Calculated properties

Y2Sb2Te3 [R-3m]; optB88-vdW; calculated electronic band gap 0.00 eV
rock-salt PbSe, under an applied pressure of 2 GPa; WC (remark: doubtful: the gap is so narrow that the bands may be crossed or inverted); calculated electronic band gap 0.06 eV [lab value: PbSe (Fm-3m) at ambient pressure: band gap = 0.28 eV (300 K, direct)]